Computed values

G0W0@ωB97X-D3(BJ)//ωB97X-D3(BJ) predicts that gaseous MoCl5(NHtBu) (name: (tert-butylamido)pentachloromolybdenum) (remark: not checked against measurements) has an EB of occupied level 25 (numbered from the HOMO, degenerate levels grouped) of 24.5 eV, an EB of occupied level 26 (numbered from the HOMO, degenerate levels grouped) of 24.9 eV, an EB of occupied level 27 (numbered from the HOMO, degenerate levels grouped) of 25.2 eV and an EB of occupied level 28 (numbered from the HOMO, degenerate levels grouped) of 28.5 eV. G0W0@ωB97X-D3(BJ)//ωB97X-D3(BJ) predicts that gaseous Co(CO)(NO)(PH3) (name: carbonyl(nitrosyl)(phosphine)cobalt) (remark: not checked against measurements; spin-contaminated) has an EB of occupied level 25 (numbered from the HOMO, degenerate levels grouped) of 22.0 eV, an EB of occupied level 26 (numbered from the HOMO, degenerate levels grouped) of 22.0 eV, an EB of occupied level 27 (numbered from the HOMO, degenerate levels grouped) of 33.9 eV and an EB of occupied level 28 (numbered from the HOMO, degenerate levels grouped) of 34.8 eV. G0W0@ωB97X-D3(BJ)//ωB97X-D3(BJ) predicts that gaseous RhCp(CO)(py) (name: carbonyl(cyclopentadienyl)(pyridine)rhodium) (remark: not checked against measurements) has an EB of occupied level 25 (numbered from the HOMO, degenerate levels grouped) of 22.0 eV, an EB of occupied level 26 (numbered from the HOMO, degenerate levels grouped) of 24.8 eV, an EB of occupied level 27 (numbered from the HOMO, degenerate levels grouped) of 25.8 eV, an EB of occupied level 28 (numbered from the HOMO, degenerate levels grouped) of 26.4 eV, an EB of occupied level 29 (numbered from the HOMO, degenerate levels grouped) of 29.7 eV and an EB of occupied level 30 (numbered from the HOMO, degenerate levels grouped) of 32.9 eV. G0W0@ωB97X-D3(BJ)//ωB97X-D3(BJ) gives gaseous Ru(iPrCp) (name: (isopropylcyclopentadienyl)ruthenium) (remark: not checked against measurements) an EB of occupied level 25 (numbered from the HOMO, degenerate levels grouped) of 22.2 eV, an EB of occupied level 26 (numbered from the HOMO, degenerate levels grouped) of 25.0 eV and an EB of occupied level 27 (numbered from the HOMO, degenerate levels grouped) of 26.4 eV.